Simulation summary

| formula | space group | system | functional | remark | result | experiment |
|---|---|---|---|---|---|---|
| Ga4GeSb2Te | No. 121 | - | HSE06 | - | cell volume per atom 27.8 Å3/atom | - |
| Ag24TeS7F8 | No. 146 | - | r2SCAN | - | cell volume per atom 18.1 Å3/atom | - |
| Ag16Mg7ZnGe8O32(100) | No. 82 | - | r2SCAN | perhaps lowered by a distortion | specific surface energy 1.07 J/m^2 | - |
| LiAgV2O4F4 | P2/c | - | HSE06+D3 | - | formation energy from the elements -2.38 eV atom⁻¹ | - |
| Sc2OsPb(001) | No. 123 | - | r2SCAN | - | workfunction 4.17 eV | - |
| Ca3PbS4 | No. 47 | - | optB86b-vdW | - | ρ 3.99 g cm⁻³; E_compound − E_competing phases 19 meV per atom | - |
| Cu2SnSe2S(110) | No. 9 | - | r2SCAN+rVV10 | - | specific surface energy 0.52 J/m^2 | - |
| Rb3Au7(010) | No. 65 | - | r2SCAN | - | specific surface energy 0.48 J/m^2 | - |
| BaGeTeO6 | No. 149 | start: r²SCAN | G0W0 from r2SCAN | - | smallest direct quasiparticle gap from G0W0 on top of r2SCAN 6.27 eV; r2SCAN-based G0W0 direct–fundamental gap difference 0.16 eV | - |
| VMoO3 | No. 161 | - | r2SCAN | - | bulk modulus K 208 GPa | - |
| Zr3O(11-22) | No. 182 | - | r2SCAN | - | specific surface energy 1.97 J/m^2 | - |
| LuPdGa2 | Cmcm | - | r2SCAN+rVV10 | - | G 60 GPa; Young modulus 153 GPa | - |
| TiCu3 | No. 129 | - | r2SCAN | - | cell volume per atom 12.9 Å3/atom | - |
| Y2NiAl4Ge2 | I4/mmm | - | r2SCAN | - | computed energy gap 0.00 eV | - |
| Sr8Bi5As | No. 82 | - | PBEsol | - | ρ 6.19 g cm⁻³; E_compound − E_competing phases 33 meV per atom; density of states at the Fermi energy 0.77 per eV per atom | - |
| Pd4GeSb | No. 62 | - | r2SCAN+rVV10 | - | bulk modulus K 128 GPa | - |
| HoCoSi2 | No. 63 | face: (0 1 0) | r2SCAN, with faces that a learned potential relaxed and DFT didn't | - | formation energy of a 5 nm nanoparticle from MLIP-relaxed slabs (no DFT relaxation) -0.543 eV atom⁻¹ | - |
| PbSnTe2 | P4/mmm | interstitial N | r2SCAN+rVV10, against HSE06's band edges | - | depth of the defect's deepest level from the nearer band edge 0.13 eV | - |
| NbAs | I41md | - | r2SCAN+rVV10 | - | ρ 7.99 g cm⁻³; E_compound − E_competing phases -118 meV per atom; cohesive energy Ec 5.73 eV atom⁻¹; density of states at the Fermi energy 0.06 per eV per atom | density 7.93 g/cm³ (tetragonal) |
| W23TcN48 | No. 21 | - | r2SCAN | - | ρ 5.57 g cm⁻³; E_compound − E_competing phases 190 meV per atom; cohesive energy Ec 6.09 eV atom⁻¹; density of states at the Fermi energy 0.11 per eV per atom | - |
| layered LiMoO2 | No. 166 | - | r2SCAN | - | magnetic moment per atom 0.00 μB per atom | - |
| TaNb2Be9 | R-3m | (10-11) surface | r2SCAN | - | specific surface energy 3.01 J/m^2 | - |
| Sr2Ru3O10 | No. 2 | - | r2SCAN | - | G 29 GPa; Young modulus 77 GPa | - |
| Li2GeN2 | No. 14 | - | HSE06 | - | computed energy gap 4.20 eV | - |